First-principles data

## Ca₇MgC₁₆ (Fmmm)
hybrid DFT (HSE06) results
remark: doubtful: the cell and its end members may not have kept one structure
alloy formation enthalpy from the P42/mnm parent compounds MgC₂ and CaC₂: 7.138 meV atom⁻¹

## Ca₅Mg₃C₁₆ (Fmmm)
hybrid DFT (HSE06) results
remark: doubtful: the cell and its end members may not have kept one structure
alloy formation enthalpy from the P42/mnm parent compounds MgC₂ and CaC₂: 16.35 meV atom⁻¹